Computed values

Q: What does HSE06 give for trigonal Ta₃VN₂ in P3m1 (remark: doubtful: it includes the strain energy of another functional's geometry)?
A: The formation energy per atom is -0.90 eV per atom.

Q: What does r2SCAN give for Ba3PtAu2P3 in R32?
A: The formation energy per atom is -1.10 eV per atom.

Q: What does SevenNet-l3i5 (machine-learned potential) give for tetragonal Ag₂MgSiTe₄ in I4̄2m?
A: The formation energy per atom is -0.29 eV per atom.

Q: What does PBEsol give for rhombohedral LaNiAgGa in R3m?
A: The formation energy per atom is -0.36 eV per atom.

Q: What does PET-OMat-S (machine-learned potential) give for hexagonal PtAg₅ in P6̄2m?
A: The formation energy per atom is -0.01 eV per atom.

Q: What does MACE-MPA-0 (machine-learned potential) give for Fe5Ir in C2/m?
A: The formation energy per atom is -0.03 eV per atom.

Task: estimate the OFR2 result for NaIn3 in I4/mmm.
Answer: formation energy per atom -0.12 eV per atom

Task: estimate the GAM result for orthorhombic ordered YFe₂Si₁.₅Ge₀.₅ in Amm2.
Answer: formation energy per atom -0.32 eV per atom

Task: estimate the PBEsol result for tetragonal LaHf₂Ga₂ in I4/mmm.
Answer: formation energy per atom -0.38 eV per atom

Q: What does AM05 give for cubic MgLaZnIn in F4̄3m?
A: The formation energy per atom is -0.34 eV per atom.

Q: What does PBEsol give for tetragonal BaCo₂Sn₂ in I4/mmm?
A: The formation energy per atom is -0.19 eV per atom.

Task: estimate the r2SCAN result for tetragonal SbAlPAs in P4̄m2.
Answer: formation energy per atom 0.01 eV per atom

Task: estimate the PBEsol+D3(BJ) result for tetragonal AuCuSb₂Se₄ in I4̄ (remark: doubtful: it relaxed to a cell whose proportions differ from the given one's by over 8%).
Answer: formation energy per atom 0.14 eV per atom

Q: What does AM05 give for hexagonal SrCu₃Ag₂ in P6/mmm?
A: The formation energy per atom is -0.03 eV per atom.

Q: What does LDA give for Ag4Sn in C2/m (remark: doubtful: it includes the strain energy of another functional's geometry)?
A: The formation energy per atom is 0.00 eV per atom.

Q: What does rev-vdW-DF2 give for rhombohedral LaSc₂N in R3̄m?
A: The formation energy per atom is -0.95 eV per atom.